Crystal, Symmetry, System, Method, Remark, Result
ordered Na0.5Li0.5S, "P3m1, #156", -, DFT (r2SCAN), -, average electron effective mass 0.54 m_0
BSb, F-43m, -, GW (G0W0 from PBE), -, calculated energy gap 1.20 eV
SnSi5C6, "P3m1, #156", -, DFT-PBE, -, bulk elastic modulus 192 GPa
LaNi2P2, "I4/mmm, #139", -, DFT-PBEsol, -, formation enthalpy -1.07 eV per atom
ordered Sn0.5Ge0.5, "F222, #22", -, DFT-PBEsol, -, formation enthalpy 0.10 eV per atom
TiNbVN3, "Imm2, #44", -, DFT-PBEsol, -, formation enthalpy -1.45 eV per atom
Li2BiSbO6, "P4/m, #83", -, PET-OMat-S (machine-learned potential), without LO-TO splitting, top zone-centre optical mode 753 cm-1
cubic Rb3Bi, "Fm-3m, #225", "ε_[110] = -0.8%, uniaxial", DFT (r2SCAN), -, "total energy per atom referenced to zero strain 0.138 meV atom⁻¹; uniaxial stress (+ tensile, − compressive) -0.112 GPa"